Calculated properties

Q: What does LDA give for SnCo2V (space group No. 225) (remark: doubtful: it includes the strain energy of another functional's geometry)?
A: The formation energy is -0.06 eV atom⁻¹.

Q: What does HSE06+D3(BJ) give for C11H20P2O3 (space group P1) (remark: doubtful: it includes the strain energy of another functional's geometry)?
A: The formation energy is -0.27 eV atom⁻¹.

Q: What does HSE06 give for Mg6MnAs2 (space group P3) (remark: doubtful: it includes the strain energy of another functional's geometry)?
A: The formation energy is -0.18 eV atom⁻¹.

Task: estimate the PBEsol result for Pd3InSn2 (space group P63/mmc).
Answer: formation energy -0.47 eV atom⁻¹

Task: estimate the PBEsol result for TaHfCr2C2N2 (space group No. 12).
Answer: formation energy -0.67 eV atom⁻¹

Q: What does SevenNet-l3i5 (machine-learned potential) give for Zn3Si2GeP6 (space group No. 5)?
A: The formation energy is -0.28 eV atom⁻¹.

Task: estimate the PET-MAD-S 1.6 (machine-learned potential) result for Zn2Si2PSb2As (space group P1) (P1 order with 50% unlike pairs).
Answer: formation energy -0.13 eV atom⁻¹

Q: What does LDA give for CuNi4Pt5 (space group No. 123) (remark: doubtful)?
A: The formation energy is -0.08 eV atom⁻¹.